Calculated properties

HSE06 on r2SCAN+rVV10 geometries gives antipolar orthorhombic (Pbca) HfO2 with N on 9.38% of the anion sites and compensating vacancies on 4.69% of the O sites (stress-free, Hf32O55N6 cell) (remark: not checked against measurements) an energy referenced to the polar Pca21 structure of -4.7 meV per formula unit. r2SCAN+rVV10 predicts that monoclinic ZrO2 (P21/c) alloyed with Al and Ta at 6.25% and 6.25% of the metal sites, respectively (σ = 0, single SQS configuration, Zr28Al2Ta2O64) (remark: not checked against measurements) has an energy referenced to the polar Pca21 structure of -34.7 meV per formula unit.